## Lu1 O2 in C2/m, monoclinic
LDA results
remark: doubtful
conduction-band effective mass: 1.88 m₀

## C3NH5Br in P-1, triclinic
r2SCAN+rVV10 results
remark: doubtful
conduction-band effective mass: 2.22 m₀

## B2 Mg1 S4 in I4/m, tetragonal
HSE06 results
conduction-band effective mass: 0.63 m₀

## O8 Si1 Sn3 in P-4m2, tetragonal
PBEsol+D3(BJ) results
conduction-band effective mass: 0.34 m₀